Simulation summary

InRhZnZr (F-43m) by DFT-HSE06 => calculated Eg 0.00 eV
CaF6Rh (P312) by DFT-r2SCAN => elastic shear modulus 16.6 GPa, modulus of elasticity 44.6 GPa, Poisson's ratio ν 0.34, calculated density 3.72 g/cc, inverse volume compressibility 44.4 GPa, universal anisotropy factor AU 5.6
S4UZr (C2/m) by r2SCAN+rVV10 => shortest Zr–S bond length 2.55 Å, shortest U–S bond length 2.68 Å
CdO6PdTe (P-31c) by DFT-r2SCAN => magnitude of e²qQ/h at the O site 8.79 MHz, highest ν_NQR(O) 2.57 MHz